DFT results

| formula | space group | theory | remark | ΔE_mix vs. P-6 TaVN2 and P-6 NbVN2 [meV per atom] |
|---|---|---|---|---|
| TaNb2V3N6 | P-6 | PBE | doubtful: it includes the strain energy of another functional's geometry | 4.561 |
| Ta2NbV3N6 | P-6 | LAK | doubtful: it includes the strain energy of another functional's geometry | -0.371 |